When Ce3Al [P21/m] is calculated with r2SCAN, the 5d orbital population per Ce atom (occupied states) is 2.4, the Ce 5d-band center vs. E_F (occupied states) is -1.43 eV, the 4f orbital population per Ce atom (occupied states) is 1.1, the Ce 4f-band center vs. E_F (occupied states) is -0.47 eV, the 3p orbital population per Al atom (occupied states) is 1.8 and the Al 3p-band center vs. E_F (occupied states) is -1.52 eV.